{"formula": "InGa4AsSb4", "sg": "Cm", "case": "neutral As-on-Ga antisite (site 4 of 4), 30-atom cell", "xc": "HSE06 hybrid DFT", "remark": "doubtful: the k-points may have missed a band edge, or a crossing of bands", "calculated widest gap near the Fermi level [eV]": 0.749, "calculated gap between filled and empty levels [eV]": 0.749}
{"formula": "BeCdSe2 (1 1 0) surface", "sg": "I-42d", "case": "slab thickness = 8.0 Å", "xc": "HSEsol", "calculated band gap [eV]": 3.1}
{"formula": "orthorhombic SiSe2", "case": "substitutional palladium impurity at the silicon site, 1/16 substitution", "xc": "rVV10", "substitution energy [eV]": 2.1}
{"formula": "Hf4Se", "case": "(100) surface slab, approximately 8 Å thick, with Zr on the outermost Hf sites", "xc": "HSE12s", "calculated band gap [eV]": 0.0}
{"formula": "CrPdAs", "sg": "Pnma", "xc": "r2SCAN meta-GGA", "magnetic moment [μB per atom]": 1.0}
{"formula": "ordered Sc3.5Ga1.5N", "sg": "Cmmm", "case": "neutral gallium vacancy (next to 2 Ga and 10 Sc), 24-atom supercell", "xc": "HSE06 hybrid DFT", "density of states within about 0.4 eV of the Fermi level [states/eV per atom]": 0.424}
{"formula": "BaNiSi (1 0 0) surface", "sg": "P4/nmm", "case": "slab thickness = 8.0 Å", "xc": "r2SCAN meta-GGA", "work function [eV]": 2.8}
{"formula": "BeGeN2", "case": "(110) surface slab, ~7 Å thick, indexed on the ordered crystal's axes", "xc": "DFT (PBEsol)", "calculated band gap [eV]": 1.8}
{"formula": "Ta4Rh5", "case": "(100) film, about 8 Å thick ({110} on the underlying cubic axes), with Co for the outermost Rh", "xc": "r2SCAN meta-GGA", "remark": "doubtful: this method may have relaxed the cell to another structure than the given one", "density of states within about 0.2 eV of the Fermi level [states/eV per atom]": 0.760}
{"formula": "Ba2MgTeO6", "sg": "Fm-3m", "case": "substitutional tungsten impurity at the tellurium site, 1/4 substitution", "xc": "HSE06 hybrid DFT", "calculated widest gap near the Fermi level [eV]": 4.375, "calculated gap between filled and empty levels [eV]": 4.375}
{"formula": "Y3ScRh4Te4", "sg": "P-43m", "xc": "r2SCAN meta-GGA", "volume [Å³ per atom]": 22}
{"formula": "YMnFeGe2 (1 0 0) surface", "sg": "I-4m2", "case": "slab thickness = 3.9 Å", "xc": "r2SCAN meta-GGA", "surface energy [J/m²]": 1.5}
{"formula": "Ba2Zn3GaSn4", "sg": "P-4m2", "xc": "r2SCAN meta-GGA", "density of states within about 0.4 eV of the Fermi level [states/eV per atom]": 0.273}
{"formula": "PbCO2Cl", "sg": "C2/m", "case": "substitutional boron impurity at the carbon site, 1/8 substitution", "xc": "r2SCAN+rVV10", "remark": "doubtful: it includes the strain energy of another functional's geometry", "substitution energy [eV]": -0.7}
{"formula": "SrNiCuSi (11-20) surface", "sg": "R3m", "case": "slab thickness = 8.1 Å", "xc": "DFT-LDA", "density of states within about 0.2 eV of the Fermi level [states/eV per atom]": 0.606}
{"formula": "Ag2GeO3", "sg": "Cmc2_1", "xc": "MACE-MPA-0 (machine-learned potential)", "shear modulus (Hill average) [GPa]": 19.81, "Young's modulus (Hill average) [GPa]": 53.53, "Poisson's ratio (Hill average)": 0.351, "longitudinal speed of sound in a polycrystal [km/s]": 3.734, "transverse speed of sound in a polycrystal [km/s]": 1.789, "elastic Debye temperature [K]": 242.6}
{"formula": "ordered Mg0.25Cd0.25Hg0.5Te (11-20) surface", "sg": "R3m", "case": "slab thickness = 9.2 Å", "xc": "HSE06 hybrid DFT", "surface energy [J/m²]": 0.2}
{"formula": "Co2RhNiAgAl5", "sg": "Amm2", "xc": "r2SCAN meta-GGA", "volume [Å³ per atom]": 13}
{"formula": "Be2CuGaTe4", "sg": "I-42m", "xc": "optB86b-vdW", "calculated widest gap near the Fermi level [eV]": 0.878, "calculated gap between filled and empty levels [eV]": 0.878}
{"formula": "TaCoSi", "sg": "Pnma", "case": "neutral tantalum vacancy, 24-atom supercell, elemental reference states", "xc": "AM05", "remark": "doubtful: it includes the strain energy of another functional's geometry", "formation energy [eV]": 4.2}
{"formula": "ordered GaP0.125As0.875", "sg": "Cmm2", "case": "neutral arsenic-on-gallium antisite (site 4 of 4), 32-atom supercell, elemental reference states", "xc": "SevenNet-0 (machine-learned potential)", "formation energy [eV]": 1.3}
{"formula": "Sc5MoN6", "sg": "C2/m", "xc": "r2SCAN meta-GGA", "shortest distance between two atoms [Å]": 2.179}
{"formula": "In2Ga3PAs4", "sg": "Cm", "case": "Cd substituting for In (next to 3 As and 1 P), 1 in 6", "xc": "HSE06 hybrid DFT", "calculated widest gap near the Fermi level [eV]": 0.844, "calculated gap between filled and empty levels [eV]": 0.000}
{"formula": "Zr2TiSnO8", "sg": "C222", "xc": "rigid-ion Morse (force field)", "transverse speed of sound in a polycrystal [km/s]": 3.813, "elastic Debye temperature [K]": 537.0}
{"formula": "Ti2ZnSb3", "sg": "P-4m2", "case": "substitutional gold impurity at the zinc site, 1/4 substitution", "xc": "DFT (PBEsol)", "density of states within about 0.4 eV of the Fermi level [states/eV per atom]": 0.657}
{"formula": "Al2BP2As (1 0 0) surface", "sg": "I-4m2", "case": "slab thickness = 7.3 Å", "xc": "mBEEF", "remark": "doubtful: it includes the strain energy of another functional's geometry", "surface energy [J/m²]": 0.8}
{"formula": "VSn3S3Se5", "sg": "Pm", "case": "2D sheet, 2L", "xc": "HSE06+D3(BJ)", "remark": "doubtful", "electron affinity [eV]": 5.7}
{"formula": "NaBaHgSb", "sg": "F-43m", "case": "neutral barium vacancy, 32-atom supercell, elemental reference states", "xc": "r2SCAN+rVV10", "remark": "doubtful: it includes the strain energy of another functional's geometry", "formation energy [eV]": 3.5}
{"formula": "BeHgZn3Te5 (1 0 0) surface", "sg": "Imm2", "case": "slab thickness = 4.3 Å", "xc": "HSE06 hybrid DFT", "calculated band gap [eV]": 2.5}
{"formula": "TiNiCu2", "sg": "P4/nmm", "xc": "DFT-LDA", "calculated band gap [eV]": 0.0}
{"formula": "La2FeCoO6", "sg": "R-3", "case": "Sn substituting for Co, 1 in 4", "xc": "HSE06 hybrid DFT", "calculated widest gap near the Fermi level [eV]": 2.467, "calculated gap between filled and empty levels [eV]": 0.000, "largest spin moment on one atom [μB]": 4.109}
{"formula": "Zr2Ti6Si7Ge", "sg": "Cm", "xc": "r2SCAN meta-GGA", "lattice constant a [Å]": 10.19, "lattice constant b [Å]": 7.373, "lattice constant c [Å]": 8.347}